DFT results

- BaPtTe (P6₃/mmc, no. 194): r2SCAN+rVV10 mean on site force constant (Ba) 65 N/m, mean on site force constant (Pt) 67 N/m, mean on site force constant (Te) 120 N/m
- Na₅PaS₅ (C2/m, no. 12): r2SCAN meta-GGA mean on site force constant (Na) 38 N/m, mean on site force constant (Pa) 252 N/m, mean on site force constant (S) 91 N/m